Calculated properties

When cleavage through a sheet of Zn on Cu sites in the (111) plane of Cu [Fm-3m] (4.52 Zn per nm² or 1 per 4 primitive cells of the plane, neutral cell, cut between atomic planes 2.06 Å apart) is calculated with r2SCAN, the unrelaxed W_sep at large separation is 2.966 J/m^2.
We ran PBEsol ΔSCF on r²SCAN+rVV10 geometries on a C atom (in C9H24HfN3; bonded to 3 H and N; one of 3 alike) of the adsorbed product of the step N-H* + Hf(NEtMe)4 → N-Hf(NEtMe)3* + HNEtMe on NH2/H-terminated Si(100)-(2×1) (one of each per dimer, all NH2 on the same side of the dimer row) (0.85 nm⁻² coverage) (remark: its lab check passed, but had no case like this; the product may have lower forms) and found that its carbon 1s ionisation energy referred to the adsorbate-free surface's vacuum level after calibration against a single measured line is 289.62 eV.
We ran PBEsol on HSE06 geometries on a substitutional N impurity at the O site next to an O vacancy defect (N_O–Vac_O) in monoclinic HfZrO4 (HZO) [Pc] (polar orthorhombic phase, Hf and Zr in alternate (001) planes, charge 0, spin 1/2, on the O site with 1 Hf and 2 Zr at a mean 2.11 Å and the O site with 2 Hf and 2 Zr at a mean 2.19 Å, about C1 symmetry, nucleus: Zr with 5 O at 2.04 to 2.26 Å and 1 N at 2.07 Å, 3.93 Å from the atom with the most spin) (remark: the isotropic part is numerically unsure by about 3 MHz; the isotropic part lacks core polarization) and found that its isotropic ⁹¹Zr HFCC is -18.8 MHz.
We ran rev-vdW-DF2//r²SCAN+rVV10 on atomic N adsorbed on bare amorphous InGaZnO4 (coverage 0.86 per nm²) (remark: not checked against measurements; one small patch, and a learned potential made the glass; a bond of the surface opens) and found that its adsorbate binding energy Eb (more negative = stronger binding) is -2.71 eV and its ΔE_ads relative to ½ N2(g) is 2.44 eV.
We ran PBEsol + Boltzmann transport with a constant mean free path on L12 Cu3Au [Pm-3m] (r2SCAN structure) (remark: the same calculation in r2SCAN missed its lab check; the mean Hall coefficient's sign depends on the scattering that is assumed) and found that its low-field ordinary Hall constant at 295 K (positive if hole-like) is 0.014 ×10⁻¹⁰ m³/C.
We ran HSE06 on r²SCAN geometries on an O atom (bonded to 1 Ga and 2 Zn; to 2 In, 1 Ga and 1 Zn without the defect; 2.79 Å from the defect) at an O vacancy (charge +2; the missing O was bonded to 1 In, 1 Ga and 1 Zn; nearest metals Zn at 2.4 Å, Ga at 2.7 Å, In at 2.8 Å, Zn at 3.2 Å and Zn at 3.3 Å) in amorphous In-Ga-Zn-O (In:Ga:Zn = 5:1:6) (remark: such values missed their lab check; a learned potential made the glass) and found that its oxygen-17 quadrupolar coupling C_Q is 4.22 MHz.
We ran harmonic transition-state theory on rev-vdW-DF2 on the reaction Al(CH3CH(CH2)CH3)3F* + RuF4* → Al(CH3CH(CH2)CH3)2F* + Ru(CH3CH(CH2)CH3)F4* on Al-terminated RuAl(100) (remark: this method missed its lab check on barriers; the barrier may be too low, as DFT didn't follow the whole path) and found that its log10 of the forward rate constant in site⁻¹ s⁻¹ at 200 °C and unit coverages is 0.4, its log10 of the forward rate constant in site⁻¹ s⁻¹ at 300 °C and unit coverages is 2.5, its log10 of the forward rate constant in site⁻¹ s⁻¹ at 400 °C and unit coverages is 4.0 and its lg(k_rev/s⁻¹) at 300 °C, site-normalised, unit coverages is 3.4.
When technetium at the gallium position in beta-Ga$_2$O$_3$ [C2/m, no. 12] (at the Ga site with 6 O neighbors (average distance 2.00 Å), spin moment 3 μB in the +1 charge state and 2 μB in the 0 charge state) is calculated with HISS, the mass-weighted atomic displacement between the relaxed +1 and 0 charge states is 1.35 amu^½ Å and the peak atomic displacement for the +1/0 charge-state pair is 0.10 Å.